At the DFT-r2SCAN level, tetragonal LaAsO4 (I4_1/amd) shows an atomic volume of 15.0 Å³ per atom.
According to DFT-r2SCAN, tetragonal manganese cobalt palladium antimonide (Mn2Co2PdSb2) (P-4m2) has a compression modulus of 119 GPa.
According to DFT-PBEsol, a (132) slab of orthorhombic yttrium hafnium nitride (YHf3N5) (Cmcm) has a surface energy γ of 1.84 J m⁻².
At the r2SCAN+rVV10 level, tetragonal Sr3GeO5 (P4/ncc) shows a compression modulus of 60 GPa.
At the DFT-r2SCAN level, a (101) slab of orthorhombic OsIr2 intermetallic (Immm) shows a surface energy γ of 2.74 J m⁻².
At the DFT-r2SCAN level, CaSi(BO3)2 (R-3) shows a compression modulus of 154 GPa.
According to DFT-r2SCAN, monoclinic NbNi4IrCuTe2 (C2/m) has an atomic volume of 15.7 Å³ per atom.
At the DFT-r2SCAN level, monoclinic B8SbAs5P2 (Pm) shows an atomic volume of 13.6 Å³ per atom.
According to DFT-r2SCAN, La2TiIrO6 (P21/c) has a crystal density of 8.08 g/cm³, an energy relative to competing phases of 202 meV atom⁻¹ and a crystal binding energy relative to isolated atoms of 6.55 eV atom⁻¹.
At the DFT-r2SCAN level, GdAg24InRh6F48 (P-1) (remark: the magnetic order is undecided) shows a largest local moment of 6.83 Bohr magnetons, a volume magnetization μ_0M of 0.07 T and an energy gain of the FM state over the most stable alternative spin configuration of 0.0 meV per magnetic atom.
According to DFT-r2SCAN, triclinic lutetium oxide (Lu8O11) (P1) has an E_f of -3.69 eV atom⁻¹.
At the DFT-r2SCAN level, thortveitite-type In2Ge2O7 shows a crystal density of 5.65 g/cm³, an energy relative to competing phases of 12 meV atom⁻¹ and a crystal binding energy relative to isolated atoms of 4.75 eV atom⁻¹.
At the the study of doping limits (r2SCAN, against HSE06's band edges) level, monoclinic zinc zirconium titanium nitride (Zn2ZrTiN4) (Pc) shows a p-type doping limit relative to the valence band maximum of 1.19 eV, an n-type doping limit (E_CBM − E_F) of 0.94 eV and a lower of the n-type and p-type doping limits of 0.94 eV.
At the DFT-r2SCAN level, Ba4V2O8Te (Cc) shows an E_f of -2.96 eV atom⁻¹.
According to DFT-r2SCAN, a neutral missing O atom in cubic potassium bismuth protactinium oxide (K2BiPaO6) (P23) (O-rich conditions) has a defect formation energy of 1.83 eV.
At the DFT-r2SCAN level, a (001) slab of orthorhombic Tm3Pd3Ga8 intermetallic (Immm) shows a work function of 3.98 eV.
At the DFT-r2SCAN level, orthorhombic Li2S2O7 (Pnma) shows a theoretical E_g^dir of 6.57 eV.
At the band alignment (HSE06, as a correction to r2SCAN+rVV10) level, the (0001) surface of BeZnAsI (P3m1) (remark: from the mean of two unlike faces) shows a height of the HSE06 conduction band edge above the water reduction level at pH 7 of 1.22 eV, a VBM offset below the O₂/H₂O redox level at pH 7 (HSE06) of -1.10 eV and a minimum HSE06 band-edge margin of the lowest-energy surface for straddling the water redox potentials at neutral pH of -1.10 eV.
According to DFT-r2SCAN, tetragonal Mg2Cu intermetallic (I4/mcm) has a crystal density of 3.51 g/cm³, an energy relative to competing phases of 8 meV atom⁻¹, a crystal binding energy relative to isolated atoms of 2.53 eV atom⁻¹ and a density of states at the Fermi energy of 0.33 per eV per atom.
According to DFT-r2SCAN, trigonal TmYBi2 intermetallic (P-3m1) has an atomic volume of 31.7 Å³ per atom.
According to DFT-r2SCAN, a neutral Ca vacancy in RbCaAu2As2 (P63/mmc) (Ca-rich) has a defect formation energy of 4.59 eV.
At the DFT-PBEsol level, the (211) surface of CaPdGe3 (Pm-3n) shows a work function of 3.99 eV.
According to r2SCAN+rVV10, TlF (P4/nmm) has a magnetization M of 0.00 Bohr magnetons per atom.
According to HSEsol, trigonal Y8(CN2)3N6 (P-31m) has a magnetization M of 0.00 Bohr magnetons per atom.
According to DFT-r2SCAN, KSc3Ta2W2O16 (P2/c) has a rigidity modulus of 52 GPa and an elastic modulus of 135 GPa.
At the DFT-r2SCAN level, trigonal potassium tungsten nitride (K2W7N12) (P-31m) shows a rigidity modulus of 98 GPa and an elastic modulus of 248 GPa.
At the DFT-r2SCAN level, cubic Ba2SrB2N4 (Fd-3m) shows a crystal density of 4.41 g/cm³, an energy relative to competing phases of 16 meV atom⁻¹ and a crystal binding energy relative to isolated atoms of 5.38 eV atom⁻¹.
At the DFT-r2SCAN level, RbAuSn15Te15 (P1) shows a rigidity modulus of 15 GPa and an elastic modulus of 37 GPa.
According to r2SCAN+U, monoclinic CaMnGeO5 (C2/c) has a largest local moment of 2.50 Bohr magnetons, a volume magnetization μ_0M of 0.00 T and an energy gain of the FM state over the most stable alternative spin configuration of -18 meV per magnetic atom.
At the r2SCAN with the RPA's correction level, B2 PdBe shows a mean formation energy of a set of vacancies (RPA-corrected) of 0.93 eV.
According to DFT-HSE06, Li2BeC6H3 (P-3c1) has a theoretical band gap E_g of 0.00 eV.
According to derived from HSE06, and from the study of self-trapping (r2SCAN, with the carrier's self-interaction removed), with any spin-orbit correction, orthorhombic rubidium copper chloride (Rb2CuCl3) (Pnma) has a theoretical E_g (incl. any SOC shift) − STH level depth of 2.38 eV.